Computed values

When MoF6 adsorbed on TiN(111) whose next N layer is made up entirely of O, with one H per three O, attached to O (molecularly adsorbed at 1.08 per nm²) is calculated with rev-vdW-DF2 (remark: an idealized termination; a bond of the surface opens), the shortest Mo(adsorbate)-Ti(surface) bond length is 2.55 Å.